(10-10) GaIr3Hf3Ge2 surface [P-62m, hexagonal], 22.5 Å film by PBEsol => vacuum work function 4.1 eV
(100) RuY2F2 surface [I4/mmm, tetragonal], 3.5 Å film by r²SCAN (remark: doubtful) => vacuum work function 2.7 eV
ZrFe4Si2 [P42/mnm], (100) surface, 10.3 Å film by HSE06 (remark: doubtful) => vacuum work function 4.7 eV
(11-20) PtRhLa2P2 surface [P-6m2, hexagonal], 4.1 Å film by PBEsol => vacuum work function 3.8 eV
(100) Al2Ag2Sr surface [I4/mmm, tetragonal], 4.3 Å film by PBEsol => vacuum work function 3.4 eV
(100) ordered W0.8Mo0.2 surface [I4/m, tetragonal], 10.6 Å film by r²SCAN+rVV10 => vacuum work function 4.4 eV
Ru2TiSi, film, in (110) orientation,, about 15 Å thick, with Pb for the outermost Si by WC => vacuum work function 3.9 eV
(100) ordered InP0.6As0.4 surface [C2, monoclinic], 4.7 Å film by optB88-vdW (remark: doubtful) => vacuum work function 4.4 eV
CrPdAs [Pnma], (001) surface, 3.8 Å film by HSE06 => vacuum work function 4.4 eV
W5Mo4 [I4/mmm], (101) surface, 11.9 Å film by HSEsol => vacuum work function 4.0 eV
(100) In3Rh2La2 surface [C2/m, monoclinic], 14.1 Å film by HSE06 => vacuum work function 3.3 eV
(001) AlAg6 surface [C2/m, monoclinic], 12.6 Å film by r²SCAN => vacuum work function 4.0 eV
(110) CuNiRu2 surface [P4/mmm, tetragonal], 5.4 Å film by r²SCAN => vacuum work function 4.8 eV
RuB, (10-10) film, about 12 Å thick, with Ga for the outermost B by PBEsol => vacuum work function 4.2 eV
(001) Al6CoRh2Ru3 surface [Immm, orthorhombic], 12.5 Å film by r²SCAN+rVV10 => vacuum work function 4.8 eV
(100) beta-MoGe2 surface [I4/mmm, tetragonal], 9.9 Å film by r²SCAN => vacuum work function 4.7 eV
RuWV4, film, in (110) orientation,, about 8 Å thick, with Fe for the outermost Ru by HSE12 => vacuum work function 4.8 eV
SnCoGe [F-43m], (110) surface, 10.4 Å film by r²SCAN => vacuum work function 4.6 eV
(11-20) GaNb2C surface [R-3m, rhombohedral], 6.2 Å film by r²SCAN => vacuum work function 3.6 eV
(010) Co2Sc7S2 surface [Imm2, orthorhombic], 13.5 Å film by r²SCAN => vacuum work function 3.8 eV
(110) Al2Ru5Ta2Ti surface [P4/mmm, tetragonal], 8.7 Å film by HSE06 => vacuum work function 4.7 eV
Ta6RhPt5 [Immm], (001) surface, 5.9 Å film by HSE06 (remark: doubtful) => vacuum work function 4.6 eV
(001) Cu2Au4Sr3 surface [C2/m, monoclinic], 8.4 Å film by r²SCAN => vacuum work function 3.1 eV
(100) SnNi2Sb surface [Pmmn, orthorhombic], 11.9 Å film by MS1 => vacuum work function 4.6 eV
(10-10) Sn2TaTi3 surface [P-3m1, trigonal], 8.1 Å film by r²SCAN+SOC => vacuum work function 4.3 eV
(11-20) In3CuAg4 surface [P3m1, trigonal], 4.6 Å film by PBEsol => vacuum work function 4.5 eV
(10-10) D019 AlTi3 surface, 4.9 Å film by PBEsol => vacuum work function 3.7 eV
(110) Sn2Mg surface [C2/m, monoclinic], 6.1 Å film by PBEsol => vacuum work function 3.9 eV
(100) MnIn2TeO8 surface [Cmmm, orthorhombic], 9.9 Å film by PBEsol => vacuum work function 7.3 eV
(11-20) Hf2PSe surface [R3m, rhombohedral], 7.2 Å film by r²SCAN+rVV10 => vacuum work function 3.9 eV
(010) FeN2 surface [Pnnm, orthorhombic], 9.1 Å film by r²SCAN+rVV10 => vacuum work function 4.3 eV
(10-11) Co6Nb2Ta5 surface [R-3m, rhombohedral], 12.6 Å film by r²SCAN+rVV10 => vacuum work function 4.3 eV